DFT (r2SCAN) run on CuNdSi (space group P6_3/mmc) finished: λe-ph = 0.31, percentage of the electron-phonon coupling constant λ from the three lowest branches = 25 %, SC transition temperature with 4f magnetism ignored = 0.00 K, anisotropic superconducting Tc neglecting 4f magnetic moments = 0.00 K, electronic specific heat coefficient γ including electron-phonon enhancement = 4.1 mJ/(K² mol of formula units), N(EF) for both spins = 0.44 per eV per atom
DFT-PBEsol run on Zr2S (space group Pnnm) finished: λe-ph = 0.39, percentage of the electron-phonon coupling constant λ from the three lowest branches = 9 %, superconducting critical temperature Tc = 0.27 K, superconducting Tc from anisotropic theory = 0.30 K, McMillan Tc = 0.31 K, critical temperature Tc estimated with the Allen–Dynes equation = 0.32 K
DFT (r2SCAN) run on Cu4Dy3Ge4 (space group Immm) finished: λe-ph = 0.18, percentage of the electron-phonon coupling constant λ from the three lowest branches = 18 %, SC transition temperature with 4f magnetism ignored = 0.00 K, anisotropic superconducting Tc neglecting 4f magnetic moments = 0.00 K, electronic specific heat coefficient γ including electron-phonon enhancement = 5.3 mJ/(K² mol of formula units), N(EF) for both spins = 0.18 per eV per atom
DFT (r2SCAN) run on ErZnGa (space group P63mc) finished: λe-ph = 0.10, percentage of the electron-phonon coupling constant λ from the three lowest branches = 17 %, SC transition temperature with 4f magnetism ignored = 0.00 K, anisotropic superconducting Tc neglecting 4f magnetic moments = 0.00 K, electronic specific heat coefficient γ including electron-phonon enhancement = 0.87 mJ/(K² mol of formula units), N(EF) for both spins = 0.11 per eV per atom
DFT (r2SCAN) run on AsNdPd (space group P6_3/mmc) finished: λe-ph = 0.30, percentage of the electron-phonon coupling constant λ from the three lowest branches = 24 %, SC transition temperature with 4f magnetism ignored = 0.00 K, anisotropic superconducting Tc neglecting 4f magnetic moments = 0.00 K, electronic specific heat coefficient γ including electron-phonon enhancement = 2.7 mJ/(K² mol of formula units), N(EF) for both spins = 0.30 per eV per atom
DFT (r2SCAN) run on AuIn2Mg4 (space group I4/mmm) finished: λe-ph = 0.34, percentage of the electron-phonon coupling constant λ from the three lowest branches = 25 %, superconducting critical temperature Tc = 0.00 K, superconducting Tc from anisotropic theory = 0.00 K, electronic specific heat coefficient γ including electron-phonon enhancement = 6.6 mJ/(K² mol of formula units), N(EF) for both spins = 0.30 per eV per atom
DFT (r2SCAN) run on IrMg3 (space group P6_3cm) finished: λe-ph = 0.23, percentage of the electron-phonon coupling constant λ from the three lowest branches = 18 %, superconducting critical temperature Tc = 0.00 K, superconducting Tc from anisotropic theory = 0.00 K, electronic specific heat coefficient γ including electron-phonon enhancement = 3.8 mJ/(K² mol of formula units), N(EF) for both spins = 0.33 per eV per atom
DFT (r2SCAN) run on YRh2B2C (space group I4/mmm) finished: λe-ph = 0.39, percentage of the electron-phonon coupling constant λ from the three lowest branches = 27 %, superconducting critical temperature Tc = 0.35 K, superconducting Tc from anisotropic theory = 0.63 K, McMillan Tc = 0.41 K, critical temperature Tc estimated with the Allen–Dynes equation = 0.42 K
PBEsol + spin-orbit coupling run on BNaPt3 (space group P6/mmm) finished: λe-ph = 0.22, percentage of the electron-phonon coupling constant λ from the three lowest branches = 30 %, superconducting critical temperature Tc = 0.00 K, superconducting Tc from anisotropic theory = 0.00 K, electronic specific heat coefficient γ including electron-phonon enhancement = 4.3 mJ/(K² mol of formula units), N(EF) for both spins = 0.30 per eV per atom
DFT (r2SCAN) run on Na3AuIn2 (space group Fd-3m) finished: λe-ph = 0.50, percentage of the electron-phonon coupling constant λ from the three lowest branches = 12 %, superconducting critical temperature Tc = 0.61 K, superconducting Tc from anisotropic theory = 0.66 K, McMillan Tc = 0.72 K, critical temperature Tc estimated with the Allen–Dynes equation = 0.73 K
PBEsol + spin-orbit coupling run on Rh3Te8 (space group R-3) finished: λe-ph = 0.40, percentage of the electron-phonon coupling constant λ from the three lowest branches = 15 %, superconducting critical temperature Tc = 0.22 K, superconducting Tc from anisotropic theory = 0.51 K, McMillan Tc = 0.25 K, critical temperature Tc estimated with the Allen–Dynes equation = 0.26 K
PBEsol + spin-orbit coupling run on NTa2Zr (space group P4/nmm) finished: λe-ph = 0.48, percentage of the electron-phonon coupling constant λ from the three lowest branches = 31 %, superconducting critical temperature Tc = 0.97 K, superconducting Tc from anisotropic theory = 1.2 K, McMillan Tc = 1.1 K, critical temperature Tc estimated with the Allen–Dynes equation = 1.1 K
DFT-PBEsol run on CoPd7 (space group Fm-3m) finished: minority-spin electron-phonon coupling constant λ = 0.54, minority-spin transport electron-phonon coupling constant = 0.60
PBEsol + spin-orbit coupling run on Pt (space group Fm-3m) finished: λe-ph = 0.46, superconducting critical temperature Tc = 0.53 K, superconducting Tc from anisotropic theory = 0.66 K, McMillan Tc = 0.60 K, critical temperature Tc estimated with the Allen–Dynes equation = 0.61 K, SC gap = 0.080 meV; vs lab value: electron–phonon coupling constant = 0.6 (empirical, from tunnelling, Tc and specific heat), superconducting temperature = 0.0019 K (only powdered Pt superconducts)
DFT-PBEsol run on Co2CrGa (space group Fm-3m) finished: minority-spin electron-phonon coupling constant λ = 0.021, minority-spin transport electron-phonon coupling constant = 0.021
DFT-PBEsol run on L21 MnRh2Sn finished: minority-spin electron-phonon coupling constant λ = 0.19, minority-spin transport electron-phonon coupling constant = 0.20
DFT (r2SCAN) run on Ti4BN2 (space group Cmcm) finished: λe-ph = 0.31, percentage of the electron-phonon coupling constant λ from the three lowest branches = 18 %, superconducting critical temperature Tc = 0.00 K, superconducting Tc from anisotropic theory = 0.00 K, electronic specific heat coefficient γ including electron-phonon enhancement = 7.3 mJ/(K² mol of formula units), N(EF) for both spins = 0.34 per eV per atom
DFT (r2SCAN) run on C4Ta3Zr (space group Pm-3m) finished: λe-ph = 0.84, percentage of the electron-phonon coupling constant λ from the three lowest branches = 40 %, superconducting critical temperature Tc = 8.7 K, superconducting Tc from anisotropic theory = 9.2 K, McMillan Tc = 10 K, critical temperature Tc estimated with the Allen–Dynes equation = 11 K
DFT (r2SCAN) run on IrPdB (space group Fdd2) finished: λe-ph = 0.38, percentage of the electron-phonon coupling constant λ from the three lowest branches = 30 %, superconducting critical temperature Tc = 0.16 K, superconducting Tc from anisotropic theory = 0.17 K, McMillan Tc = 0.18 K, critical temperature Tc estimated with the Allen–Dynes equation = 0.18 K
PBEsol + spin-orbit coupling run on Ba2Bi (space group I4/mmm) finished: λe-ph = 0.52, percentage of the electron-phonon coupling constant λ from the three lowest branches = 42 %, superconducting critical temperature Tc = 0.53 K, superconducting Tc from anisotropic theory = 0.69 K, McMillan Tc = 0.59 K, critical temperature Tc estimated with the Allen–Dynes equation = 0.60 K
DFT (r2SCAN) run on GaRh3Y2 (space group R-3m) finished: λe-ph = 0.34, percentage of the electron-phonon coupling constant λ from the three lowest branches = 37 %, superconducting critical temperature Tc = 0.00 K, superconducting Tc from anisotropic theory = 0.00 K, electronic specific heat coefficient γ including electron-phonon enhancement = 8.4 mJ/(K² mol of formula units), N(EF) for both spins = 0.44 per eV per atom
PBEsol + spin-orbit coupling run on AuBa2Cu (space group Pmc2_1) finished: λe-ph = 0.31, percentage of the electron-phonon coupling constant λ from the three lowest branches = 20 %, superconducting critical temperature Tc = 0.00 K, superconducting Tc from anisotropic theory = 0.00 K, electronic specific heat coefficient γ including electron-phonon enhancement = 7.6 mJ/(K² mol of formula units), N(EF) for both spins = 0.62 per eV per atom
DFT (r2SCAN) run on HoNiSi2 (space group Cmcm) finished: λe-ph = 0.39, percentage of the electron-phonon coupling constant λ from the three lowest branches = 20 %, SC transition temperature with 4f magnetism ignored = 0.30 K, anisotropic superconducting Tc neglecting 4f magnetic moments = 0.36 K, Tc (McMillan, no 4f moments) = 0.35 K, Allen-Dynes superconducting critical temperature in the absence of 4f moments = 0.36 K
PBEsol + spin-orbit coupling run on BPt (space group P-3m1) finished: λe-ph = 0.10, percentage of the electron-phonon coupling constant λ from the three lowest branches = 62 %, superconducting critical temperature Tc = 0.00 K, superconducting Tc from anisotropic theory = 0.00 K, electronic specific heat coefficient γ including electron-phonon enhancement = 0.47 mJ/(K² mol of formula units), N(EF) for both spins = 0.09 per eV per atom